| compound | space group | observed | method | enthalpy of formation [eV/atom] |
|---|---|---|---|---|
| Sc$_{2}$InN | P6$_{3}$/mmc | - | r2SCAN meta-GGA | -1.33 |
| rutile-type zirconium oxide | P4$_{2}$/mnm | ZrO2 (phase not stated): formation enthalpy = -1097 kJ/mol (298 K) | DFT (PBEsol) | -3.45 |